First-principles data

According to HSE, argon diffusing interstitially in anatase titanium dioxide [I4$_1$/amd] (path: the lowest for long-range travel, charge 0) (remark: a rival form or path lies close; not checked against measurements) has a minimum eigenvalue of ΔP$_{ij}$ = P$_{ij}$(saddle) − ⟨P$_{ij}$(ground state)⟩, averaged over orientations, P being the elastic dipole tensor (positive for expansion) of -6.7 eV, an intermediate principal component of the activation elastic dipole, saddle point minus orientation-averaged ground state (positive if it expands the crystal) of 9.3 eV and a maximum eigenvalue of the elastic dipole difference P$_{saddle}$ − ⟨P$_{gs}$⟩, with ⟨ ⟩ the average over orientations (positive = expansive) of 17.7 eV.
At the r²SCAN+rVV10 level, Mg_4/ML-MoTe$_2$ (ML = monolayer) (lowest flat-lying form) shows a shortest Mg-Mg bond length in the cluster of 3.08 angstrom, a minimum distance to surface Te atoms of 3.09 angstrom, a cluster net charge from Bader analysis of 1.98 e, a net spin magnetisation of the cluster by Hirshfeld partitioning of 0.0 Bohr magnetons and an energy to detach the cluster from the support with its shape held frozen (positive if bound) of 2.11 eV.
At the r²SCAN+rVV10 level, a free-standing (112) slab of tetragonal (P42/nmc) HfO$_2$ with 8 cation layers (indexed on a 3.6 × 3.6 × 5.2 Å cell, with 2 H2O taken up on each face per 36 Å² cell) (remark: this method missed its lab check; the bare film is only metastable; it may have no barrier to the lower form; only metastable) shows a ΔE per adsorbed H$_2$O with respect to the clean film (negative when adsorption is favored) of -2.136 eV.
According to HSE, the carbon–germanium complex (C$_{Al}$–Ge$_{Al}$) in α-aluminum oxide (charge +1, spin 1/2, about C3 symmetry, nucleus: O with 1 C at 1.39 Å and 3 Al at 1.97 to 2.16 Å, 1.39 Å from the atom with the most spin, mean of 3 alike) has a p-projected spin magnetization within the atom's PAW sphere of 0.041 electrons.
According to harmonic transition-state theory on optB88-vdW//rev-vdW-DF2, the reaction SiH3CH3* → SiH2CH3* + H* on Ni/Si-terminated NiSi(111) precovered with 1.9 dmap per nm² (1.54 nm² cell, dmap: 1-dimethylamino-2-propoxide) (remark: the same calculation in rev-vdW-DF2 missed its lab check on clean surfaces' barriers; an adsorbed state may be short-lived; the layer has a lower arrangement that the search missed; the saddle has no imaginary mode on a rigid slab; the barrier may be too low, as DFT didn't follow the whole path) has a log10 k$_{fwd}$ (s⁻¹) at 200 °C of 10.3, a log10 k$_{fwd}$ (s⁻¹) at 300 °C of 10.4 and a log10 k$_{fwd}$ (s⁻¹) at 400 °C of 10.5.
According to r²SCAN molecular dynamics, one impact of a neutral 25 eV F atom on freely suspended single-layer graphene (incident along the normal, aimed at a point 0.1 Å from the highest C atom, on a line that passes 0.10 Å from C at the top and 1.36 Å from C at the top, slab at 0 K, depths below the host's highest atom, negative above it) (remark: one trajectory, not a mean) has a projectile depth after 63.1 fs of -1.78 angstrom.
At the PBEsol on rescaled r²SCAN geometries level, the Mn_Mo + H_i defect complex in molybdenum (Mo) [Im$\bar{3}$m] (108-site supercell, 3.62 Å apart, sharing 1 host neighbour, H beside 4 Mo) (remark: not checked against measurements; the functionals find different magnetic states) shows an E$_{bind}$ (> 0 attractive, < 0 repulsive) of 0.021 eV.
According to rev-vdW-DF2, the TS for inward diffusion of P at Al-terminated Al$_3$Ti(110) (1.4 P atoms/nm², between its most stable site up to 2.15 Å deep and that 2.15 to 5 Å deep) (remark: the saddle leads to a state with a displaced host atom) has a greatest distance moved by a host atom of 0.97 angstrom and a host deformation energy of 2.79 eV.